Computed values

r2SCAN gives the 119Sn Mössbauer spectrum of SrRhSn2 (Cmcm) an isomer shift against CaSnO3 or SnO2 (Sn) of 1.93 mm/s, a quadrupole splitting (Sn) of -1.08 mm/s, a field gradient Vzz (Sn) of 12.8 ×10²¹ V/m² and a field gradient's asymmetry (Sn) of 0.34.

r2SCAN gives the 119Sn Mössbauer spectrum of Cu2TiSn (P4/mmm) an isomer shift against CaSnO3 or SnO2 (Sn) of 1.67 mm/s, a quadrupole splitting (Sn) of -1.48 mm/s, a field gradient Vzz (Sn) of 17.9 ×10²¹ V/m² and a field gradient's asymmetry (Sn) of 0.00.

r2SCAN predicts that the 119Sn Mössbauer spectrum of Sr2Pt2In3Sn (Cm) has an isomer shift against CaSnO3 or SnO2 (Sn) of 1.90 mm/s, a quadrupole splitting (Sn) of -0.96 mm/s, a field gradient Vzz (Sn) of 11.4 ×10²¹ V/m² and a field gradient's asymmetry (Sn) of 0.28.

r2SCAN gives the 119Sn Mössbauer spectrum of FeAuSn2 (P-3m1) an isomer shift against CaSnO3 or SnO2 (Sn) of 1.99 mm/s, a quadrupole splitting (Sn) of -0.83 mm/s, a field gradient Vzz (Sn) of 10.0 ×10²¹ V/m² and a field gradient's asymmetry (Sn) of 0.10.

r2SCAN predicts that the 119Sn Mössbauer spectrum of Sr4AgSn (C2/c) has an isomer shift against CaSnO3 or SnO2 (Sn) of 1.94 mm/s, a quadrupole splitting (Sn) of -0.63 mm/s, a field gradient Vzz (Sn) of 7.63 ×10²¹ V/m² and a field gradient's asymmetry (Sn) of 0.02.

r2SCAN gives the 119Sn Mössbauer spectrum of Zr5Sn3Sb (P63/mcm) an isomer shift against CaSnO3 or SnO2 (Sn) of 1.70 mm/s, a quadrupole splitting (Sn) of -0.69 mm/s, a field gradient Vzz (Sn) of 7.45 ×10²¹ V/m² and a field gradient's asymmetry (Sn) of 0.85.

r2SCAN predicts that the 119Sn Mössbauer spectrum of ZnGa14Sn (P4/mmm) has an isomer shift against CaSnO3 or SnO2 (Sn) of 2.57 mm/s, a quadrupole splitting (Sn) of -0.46 mm/s, a field gradient Vzz (Sn) of 5.51 ×10²¹ V/m² and a field gradient's asymmetry (Sn) of 0.00.

r2SCAN predicts that the 119Sn Mössbauer spectrum of Y3RuGa3Sn2 (P-62m) has an isomer shift against CaSnO3 or SnO2 (Sn) of 1.84 mm/s, a quadrupole splitting (Sn) of 1.26 mm/s, a field gradient Vzz (Sn) of -15.2 ×10²¹ V/m² and a field gradient's asymmetry (Sn) of 0.00.

r2SCAN predicts that the 119Sn Mössbauer spectrum of Ti3Ru4Sn (Pmmm) has an isomer shift against CaSnO3 or SnO2 (Sn) of 1.22 mm/s, a quadrupole splitting (Sn) of 0.83 mm/s, a field gradient Vzz (Sn) of 8.70 ×10²¹ V/m² and a field gradient's asymmetry (Sn) of 1.

r2SCAN gives the 119Sn Mössbauer spectrum of SrNi2Sn2O7 (I4/mmm) an isomer shift against CaSnO3 or SnO2 (Sn) of 0.05 mm/s, a quadrupole splitting (Sn) of 0.40 mm/s, a field gradient Vzz (Sn) of -4.78 ×10²¹ V/m² and a field gradient's asymmetry (Sn) of 0.01.

r2SCAN predicts that the 119Sn Mössbauer spectrum of La2Pd4SnGe3 (P-4m2) has an isomer shift against CaSnO3 or SnO2 (Sn) of 1.83 mm/s, a quadrupole splitting (Sn) of 1.41 mm/s, a field gradient Vzz (Sn) of -17.0 ×10²¹ V/m² and a field gradient's asymmetry (Sn) of 0.00.

r2SCAN predicts that the 119Sn Mössbauer spectrum of Sc5Ir6Sn (Immm) has an isomer shift against CaSnO3 or SnO2 (Sn) of 1.17 mm/s, a quadrupole splitting (Sn) of -0.09 mm/s, a field gradient Vzz (Sn) of 1.06 ×10²¹ V/m² and a field gradient's asymmetry (Sn) of 0.29.

r2SCAN+rVV10 gives the 119Sn Mössbauer spectrum of Sr6Sn2ON (Fm-3m) an isomer shift against CaSnO3 or SnO2 (Sn) of 1.83 mm/s and a quadrupole splitting (Sn) of 0.00 mm/s.

r2SCAN gives the 119Sn Mössbauer spectrum of NdNiSn (Pnma) an isomer shift against CaSnO3 or SnO2 (Sn) of 1.72 mm/s, a quadrupole splitting (Sn) of -0.53 mm/s, a field gradient Vzz (Sn) of 6.33 ×10²¹ V/m² and a field gradient's asymmetry (Sn) of 0.32.

r2SCAN predicts that the 119Sn Mössbauer spectrum of Sc6Sn2CN (P4/mmm) has an isomer shift against CaSnO3 or SnO2 (Sn) of 1.59 mm/s, a quadrupole splitting (Sn) of 0.01 mm/s, a field gradient Vzz (Sn) of -0.09 ×10²¹ V/m² and a field gradient's asymmetry (Sn) of 0.00.

r2SCAN+rVV10 gives the 119Sn Mössbauer spectrum of KSn2P2 (R-3m) an isomer shift against CaSnO3 or SnO2 (Sn) of 2.18 mm/s, a quadrupole splitting (Sn) of 0.46 mm/s, a field gradient Vzz (Sn) of -5.53 ×10²¹ V/m² and a field gradient's asymmetry (Sn) of 0.00.

r2SCAN+rVV10 gives the 119Sn Mössbauer spectrum of Cs2MnSnCl6 (Fm-3m) an isomer shift against CaSnO3 or SnO2 (Sn) of 4.32 mm/s, a quadrupole splitting (Sn) of 0.02 mm/s, a field gradient Vzz (Sn) of -0.27 ×10²¹ V/m² and a field gradient's asymmetry (Sn) of 0.00.

r2SCAN+rVV10 gives the 119Sn Mössbauer spectrum of KCrSnSe4 (Pm) an isomer shift against CaSnO3 or SnO2 (Sn) of 1.43 mm/s, a quadrupole splitting (Sn) of 0.10 mm/s, a field gradient Vzz (Sn) of -1.16 ×10²¹ V/m² and a field gradient's asymmetry (Sn) of 0.05.

r2SCAN+rVV10 predicts that the 119Sn Mössbauer spectrum of SnSb7 (Pm) has an isomer shift against CaSnO3 or SnO2 (Sn) of 2.54 mm/s, a quadrupole splitting (Sn) of -0.42 mm/s, a field gradient Vzz (Sn) of 5.06 ×10²¹ V/m² and a field gradient's asymmetry (Sn) of 0.08.

r2SCAN+rVV10 predicts that the 119Sn Mössbauer spectrum of Cs3Np3SnS8 (R-3m) has an isomer shift against CaSnO3 or SnO2 (Sn) of 2.55 mm/s and a quadrupole splitting (Sn) of 0.02 mm/s.

r2SCAN predicts that the 119Sn Mössbauer spectrum of AuInSnS3 (Cmcm) has an isomer shift against CaSnO3 or SnO2 (Sn) of 3.27 mm/s, a quadrupole splitting (Sn) of -1.40 mm/s, a field gradient Vzz (Sn) of 15.7 ×10²¹ V/m² and a field gradient's asymmetry (Sn) of 0.70.

r2SCAN predicts that the 119Sn Mössbauer spectrum of CsSn2VF8 (P-1) has an isomer shift against CaSnO3 or SnO2 (Sn) of 3.47 mm/s, a quadrupole splitting (Sn) of 2.05 mm/s, a field gradient Vzz (Sn) of -24.1 ×10²¹ V/m² and a field gradient's asymmetry (Sn) of 0.38.

r2SCAN+rVV10 gives the 119Sn Mössbauer spectrum of Sr6Sn2NSe (Fm-3m) an isomer shift against CaSnO3 or SnO2 (Sn) of 1.93 mm/s and a quadrupole splitting (Sn) of 0.00 mm/s.

r2SCAN+rVV10 gives the 119Sn Mössbauer spectrum of YAuSnTe3 (Pnma) an isomer shift against CaSnO3 or SnO2 (Sn) of 3.63 mm/s, a quadrupole splitting (Sn) of 0.41 mm/s, a field gradient Vzz (Sn) of -4.49 ×10²¹ V/m² and a field gradient's asymmetry (Sn) of 0.81.